| Compound | Case | Method | d_min(Ag–Sb), q = 0 [Å] | off-center distance of the Ag dopant, charge state 0 [Å] | d_min(Ag–Sb), q = -1 [Å] | off-center distance of the Ag dopant, charge state -1 [Å] |
|---|---|---|---|---|---|---|
| gallium antimonide (GaSb) | Ag replacing Ga | HSE | 2.63 | 0.06 | 2.63 | 0.02 |